Simulation summary

According to r2SCAN, from the Fermi surface, Cu$_6$Sn$_5$ (space group #15) has a ⟨ω$_p$⟩ of 5.76 eV.
According to HSE06 hybrid DFT, Pb$_4$Al$_6$O$_{12}$Te (space group #217) has a theoretical lowest direct bandgap of 3.24 eV.
At the r2SCAN meta-GGA level, the (150) face of scandium digermanide (ScGe$_2$) (space group #63) shows a surface energy of 1.11 J/m^2.
According to Boltzmann equation in r2SCAN+U, with O's mass set to 4, NiO (space group Fm-3m) (temperature: 300, mass of: O, mass: 4.0) (remark: without scattering by spins) has a directionally averaged κ$_L$ at 300 K from the r2SCAN+U phonon BTE with one element's mass altered of 88.31 W/mK, a phonon thermal conductivity κ$_{ph}$ in the best heat-conducting direction at 300 K with the mass of one atomic species altered (Boltzmann transport, r2SCAN with a Hubbard U correction) of 88.31 W/mK, a lattice thermal conductivity along the least conductive direction at 300 K (BTE, r2SCAN+U, atomic mass of one element modified) of 88.31 W/mK, a lattice thermal conductivity anisotropy ratio κ$_{max}$/κ$_{min}$ at 300 K (BTE, r2SCAN+U, one element's mass changed) of 1.00, an average isotopically pure lattice thermal conductivity at 300 K (BTE, r2SCAN+U, atomic mass of one element modified) of 120.94 W/mK and an a-axis lattice thermal conductivity at 300 K (BTE, r2SCAN+U, atomic mass of one element modified) of 88.31 W/mK.
At the r2SCAN meta-GGA level, Sr$_4$CdSi$_7$ (space group #156) shows a calculated density of 3.78 g/cm^3, a cohesive energy per atom of 3.81 eV/atom and a DOS(E$_F$) of 0.265 per eV per atom.
According to r2SCAN meta-GGA, NaLiMg$_2$Al(PO$_4$)$_3$ (space group #45) has a clamped-ion dielectric permittivity ε(∞) of 2.71, a lowest optical phonon frequency of 38 cm^-1 and a wavenumber of the highest vibrational mode at the Brillouin zone center with TO–LO splitting of 1183 cm^-1.
According to r2SCAN+rVV10, dysprosium bismuthide (DyBi) (space group #225) has an average volume per atom of 30.8 A^3/atom.
At the r2SCAN meta-GGA level, Ti$_2$GaB$_2$ (space group #187) shows a shear modulus of elasticity of 139 GPa and an elastic modulus (E) of 328 GPa.
At the HSE06 hybrid DFT level, HfW$_2$Be$_2$C$_4$ (space group #164) shows a theoretical E$_g$ of 0.00 eV.
According to r2SCAN+rVV10, the (0001) surface of BiGe2O6 (space group P-31m) has a surface energy of 1.34 J/m^2.
According to r2SCAN meta-GGA, the (110) face of Ba$_4$Ta$_6$O$_{19}$ (space group #197) has a surface energy of 1.03 J/m^2.
According to DD-RSH-CAM, Be$_2$NiO$_3$ (space group #115) has a theoretical lowest direct band-to-band transition energy minus band gap in DD-RSH-CAM of 0.08 eV.
According to HSE06 hybrid DFT, Sr$_2$La$_3$Nb$_3$O$_{14}$ (space group #5) has a theoretical E$_g$ of 4.80 eV.
According to r2SCAN meta-GGA, Sc4Zr2Si3B3Se3 (space group P-62m) has an energy relative to the most stable decomposition products of 114 meV per atom and a DOS(E$_F$) of 0.16 per eV per atom.
At the HSE06 hybrid DFT level, Cu$_2$ZnSiSeS$_3$ (space group #8) shows a theoretical lowest direct bandgap of 2.26 eV, a theoretical energy gap including spin-orbit interaction of 2.25 eV, a calculated density of 4.32 g/cm^3 and an energy relative to the most stable decomposition products of 12 meV per atom.
At the r2SCAN meta-GGA level, ScGe$_3$Te$_6$ (space group #149) shows a shear modulus of elasticity of 12 GPa and an elastic modulus (E) of 29 GPa.